Calculated properties

When Mn on Ga's site next to interstitial N in wurtzite GaN in P63mc (charge +1, spin 2, about Cs symmetry, nucleus: Mn with 5 N at 1.83 to 2.03 Å, part of the defect and with the most spin) is calculated with DFT-HSE06 (remark: not checked against measurements; a state with opposed spins is lower; not HSE06's ground state), the manganese-55 quadrupolar coupling constant is 50.0 MHz and the EFG asymmetry parameter η is 0.15.